{"formula": "Cs2C(CN)", "sg": "I4/mmm, #139", "xc": "r2SCAN", "ρ [g/cm3]": 3.28, "energy relative to competing phases [meV atom⁻¹]": 210, "E_coh per atom [eV per atom]": 4.38}